Calculated properties

1. AgHgF3 (space group R3c): DFT-r2SCAN shear modulus 14 GPa, Young's modulus 39 GPa
2. Cu13Ga2 (space group P-1): DFT-r2SCAN shear modulus 49 GPa, Young's modulus 132 GPa
3. Mg2InSbN4 (space group Pmn21): DFT-r2SCAN shear modulus 64 GPa, Young's modulus 166 GPa
4. Al2SnO5 (space group Cmcm): DFT-r2SCAN shear modulus 86 GPa, Young's modulus 223 GPa